tetragonal IrPtCu₂Al₈ (space group P422, tetragonal) was studied in PET-MAD-S 1.6 (machine-learned potential), where its bulk modulus equals 124 GPa. Within PBE+D3(BJ), hexagonal TaW₃Se₈ (space group P6̄m2, hexagonal) is found to have a bulk modulus of 57 GPa. trigonal Ba₂SrZr₃O₉ (space group P3̄m1, trigonal) was studied in rigid-ion Morse (force field), where its bulk modulus equals 181 GPa. trigonal Si₆Sn₃Ge₂C (space group P3, trigonal) was studied in PET-MAD-S 1.6 (machine-learned potential), where its bulk modulus equals 79 GPa.